First-principles data

the second intermediate that forms as the OH⁻ ion splits the Si–N bond of an aqueous SiF₃-N(SiH₃)₂ cluster used to model Si3N4 (6 further explicit waters, etchant at 1 mol/L, associative path; at this point: adduct) was studied in B3LYP-D4/C-PCM, where its internuclear distance of the scissile Si–N bond to the leaving group equals 1.844 Å.